First-principles data

When MgLa2Y in P4mm is calculated with PBEsol, the heat of formation is -0.04 eV per atom.

We ran MACE-MPA-0 (machine-learned potential) on Gd2Rh6BC in Fm-3m and found that its heat of formation is -0.65 eV per atom.

When Sn3Se2I2 in C2/m is calculated with AM05 (remark: doubtful: it includes the strain energy of another functional's geometry), the heat of formation is -0.48 eV per atom.

We ran PBEsol on Al2Ga2As3Sb in Amm2 and found that its heat of formation is -0.28 eV per atom.

We ran SevenNet-l3i5 (machine-learned potential) on BaSrCu2Sb2 in Imm2 and found that its heat of formation is -0.71 eV per atom.

When MoPdGe in P-62m is calculated with PBEsol, the heat of formation is -0.17 eV per atom.

We ran LDA on BiSO in I4/mmm (remark: doubtful: it includes the strain energy of another functional's geometry) and found that its heat of formation is -1.01 eV per atom.

When Y3OsZn2 intermetallic in P4/mmm is calculated with PBEsol, the heat of formation is -0.29 eV per atom.

When SrVP2O8 in C2/m is calculated with r²SCAN+D3(BJ)-ATM, the heat of formation is -2.78 eV per atom.

We ran rev-vdW-DF2 on InGa3P2Sb2 in R3m (remark: doubtful: it includes the strain energy of another functional's geometry) and found that its heat of formation is -0.12 eV per atom.

We ran SCAN+rVV10 on YAlIn2F8 (yttrium aluminum indium fluoride) in P-1 (remark: doubtful: it includes the strain energy of another functional's geometry) and found that its heat of formation is -3.40 eV per atom.

When Sr2MgO2ClBr in I4mm is calculated with MACE-MPA-0 (machine-learned potential), the heat of formation is -2.65 eV per atom.